Simulation summary

crystal; space group; case; functional; result
rhombohedral Li₂ClI; R-3m, no. 166; -1.2% biaxial strain in the (10-10) plane; LDA; "lowest Γ-point phonon frequency excluding acoustic modes (imaginary reported as negative) 78.45 1/cm; ε∞ (isotropic average) 3.969"
HfCoNiSi2; I-4m2; -; PBE; magnetization M 0.15 μ_B/atom